- Ir (Fm-3m, #225), (111) cleavage through a layer of substitutional Sn on Ir sites, 3.91 Sn per nm² or 1 per 4 primitive cells of the plane, neutral cell, cut between atomic planes 2.22 Å apart: PBEsol on rescaled r2SCAN geometries (remark: not checked against measurements) rigid ΔW_sep per Sn atom (doped minus pure crystal) -1.27 eV, maximum traction under rigid separation (estimated at the r2SCAN peak-traction opening) 37.5 GPa, peak traction change Δσ_max/σ_max,0 relative to the pure crystal (estimated at the r²SCAN peak opening) -16.3 %